Computed values

formula, space group, method, result
FeBa₂S₃, Pnma, r2SCAN+rVV10, √⟨u_a²⟩ of Ba at 298 K 0.097 Å; square root of the b-axis mean-square displacement of Ba at 298 K 0.096 Å; rms thermal displacement of Ba atoms parallel to c at 298 K 0.100 Å; √⟨u_a²⟩ of Fe at 298 K 0.094 Å; square root of the b-axis mean-square displacement of Fe at 298 K 0.106 Å; rms thermal displacement of Fe atoms parallel to c at 298 K 0.097 Å
Nd₃WO₉B, P6₃, r2SCAN, "rms thermal displacement of Nd atoms parallel to c at 298 K 0.068 Å; u_rms,⊥c(Nd, 298 K) 0.068 Å; rms thermal displacement of W atoms parallel to c at 298 K 0.058 Å; u_rms,⊥c(W, 298 K) 0.060 Å; rms thermal displacement of B atoms parallel to c at 298 K 0.075 Å; u_rms,⊥c(B, 298 K) 0.072 Å"
HfInCuS₄, Imma, r2SCAN, √⟨u_a²⟩ of Hf at 298 K 0.088 Å; square root of the b-axis mean-square displacement of Hf at 298 K 0.101 Å; rms thermal displacement of Hf atoms parallel to c at 298 K 0.098 Å; √⟨u_a²⟩ of S at 298 K 0.087 Å; square root of the b-axis mean-square displacement of S at 298 K 0.088 Å; rms thermal displacement of S atoms parallel to c at 298 K 0.091 Å
GeVO₄, Cmmm, r2SCAN+U, √⟨u_a²⟩ of O at 298 K 0.065 Å; square root of the b-axis mean-square displacement of O at 298 K 0.067 Å; rms thermal displacement of O atoms parallel to c at 298 K 0.058 Å